Task: estimate the DFT (r2SCAN) result for the 237Np Mössbauer spectrum of Ba2CeNpO6 (Fm-3m).
Answer: Np IS vs. NpAl2 -14 mm/s and nuclear quadrupole coupling constant of neptunium 0.00 mm/s

Q: What does r2SCAN+rVV10 give for the 237Np Mössbauer spectrum of Ac2MgNpS6 (P21/c)?
A: The Np IS vs. NpAl2 is -6 mm/s.

Task: estimate the DFT (r2SCAN) result for the 237Np Mössbauer spectrum of LiNpS2 (I41/amd).
Answer: Np IS vs. NpAl2 21 mm/s

Q: What does DFT (r2SCAN) give for the 237Np Mössbauer spectrum of Na4ScNp3S8 (R-3m)?
A: The Np IS vs. NpAl2 is 20 mm/s.